Simulation summary

Ru2Al3 (space group I4/mmm), O migration by the interstitial mechanism, at the highest saddle for diffusion within the (001) plane, O next to 4 Al and 2 Ru by r²SCAN -> minimum O-Al distance 1.82 Å, minimum O-Ru distance 2.19 Å, separation of the oxygen atom from the closest ideal O-neighboring aluminum lattice site 1.56 Å, jump length λ of the oxygen atom 2.08 Å
interstitial O at the Σ3 (112)[1-10] symmetric tilt grain boundary in CsCl-type NiAl, 2.49 solute atoms per nm² by r²SCAN -> shortest O–Al interatomic distance 1.79 Å, shortest O–Ni interatomic distance 1.96 Å, Bader partial charge on the O solute -1.75 e, expansion normal to the boundary relative to the clean boundary 0.17 Å
aluminum (Al) (space group Fm-3m), substitutional-interstitial Ta-O pair (Ta on the Al site), 108-site supercell, 4.31 Å apart, sharing 1 host neighbour, O beside 4 Al by r²SCAN -> minimum O-Al distance 1.86 Å
interstitially dissolved O at the Σ3 (112)[1-10] symmetric tilt grain boundary in CsCl-type RuAl, 4.59 solute atoms per nm² by r²SCAN -> shortest O–Al interatomic distance 1.80 Å, shortest O–Ru interatomic distance 2.14 Å, Bader partial charge on the O solute -1.50 e, expansion normal to the boundary relative to the clean boundary 0.20 Å